{"compound": "amorphous indium-zinc oxide (1:2 In:Zn)", "system": "Zn atom (neighbours O at 1.89, 1.96, 1.99 and 2.00 Å; nearest metal Zn at 2.92 Å; 2.22 Å from the defect) at an O vacancy (charge +2; the missing O was bonded to 2 In and 2 Zn; nearest metals Zn at 2.2 Å, In at 2.5 Å, In at 2.6 Å, Zn at 2.7 Å and Zn at 3.1 Å)", "method": "LAK ΔSCF on r²SCAN geometries", "remark": "not checked against measurements; a learned potential made the glass; without the cell's charged background, about 0.2 eV higher per unit of positive charge", "core-electron binding energy shift ΔCEBE of Zn 2p from the Zn mean in the defect-free film [eV]": 0.08}
{"compound": "amorphous gallium-zinc oxide (1:5 Ga:Zn)", "system": "Zn atom (with a share of the trapped electrons; neighbours O at 1.99, 2.15 and 2.16 Å; nearest metal Zn at 2.76 Å; 1.79 Å from the defect) at an O vacancy (charge 0; the missing O was bonded to 4 Zn; nearest metals Zn at 1.5 Å, Zn at 1.8 Å, Zn at 1.9 Å, Zn at 2.5 Å and Zn at 3.3 Å)", "method": "HSE06 ΔSCF on r²SCAN geometries", "remark": "not checked against measurements; a learned potential made the glass", "core-electron binding energy shift ΔCEBE of Zn 2p from the Zn mean in the defect-free film [eV]": 0.47}